DFT results

In2O3 (Ia-3) with H on 2.08% of the O sites (9.5×10²⁰ cm⁻³), periodic array of neutral dopants, at the undoped r2SCAN lattice, no spin-orbit coupling | DFT (r2SCAN) (remark: not checked against measurements) | free-electron-to-donor ratio n/ND: 1